With r2SCAN, we obtain for Zn at the Σ7 STGB (boundary plane (21-30), tilt axis [0001]) in hcp Ru (1.64 solute atoms per nm²) (remark: this method missed its lab check) a segregation energy from its most stable site in bulk Ru (negative if bound) (most stable site) of -0.92 eV.